Simulation summary

| compound | case | method | Cl-Si separation at the saddle point (bond formed in the reaction) [Å] | S-F separation at the saddle point (bond formed in the reaction) [Å] | sulfur-chlorine distance in the transition-state geometry, for the bond that breaks [Å] | fluorine-silicon distance in the transition-state geometry, for the bond that breaks [Å] | ω_imag at the TS, lower bound on its absolute value [cm^-1] |
|---|---|---|---|---|---|---|---|
| β-Si3N4(0001) slab whose surface carries 6.0 F atoms and 6.0 NH species per nm² | ligand transfer F* + SOCl2 → Cl* + SOFCl, which hands Cl to a top Si atom (originally bonded to 3 N and 1 F), lateral cell area of 1.50 nm² | r2SCAN+rVV10 | 2.38 | 1.84 | 2.54 | 2.11 | 189 |